DFT results

Compound  Case  Functional  Remark  avg. ∠M–X–M (X = anion linking MX₆ octahedra) [deg]  Maximum lattice angle deviation from 90° [deg]
perovskite CaTiO3 with 2 Ta for Ti and 1 Ca vacancy in 8 formula units  lowest arrangement found, stress-free, space group P1, pseudocubic axes a ≤ b ≤ c  DFT-PBEsol  not checked against measurements; the perovskite cell's tilts and polarity may come from its cation order  153.7  1.2
perovskite CaTiO3 with 1 Bi for Ca and 1 Li for Ca in 8 formula units  lowest arrangement found, stress-free, space group Pm, pseudocubic axes a ≤ b ≤ c  r²SCAN+rVV10  not checked against measurements; the perovskite cell's tilts and polarity may come from its cation order  152.8  1.3
perovskite CaTiO3:Bi,Na (1 Bi_Ca + 1 Na_Ca per 8 f.u.)  lowest arrangement found, stress-free, space group Pm, pseudocubic axes a ≤ b ≤ c  r²SCAN+rVV10  not checked against measurements; the perovskite cell's tilts and polarity may come from its cation order  154.3  1.0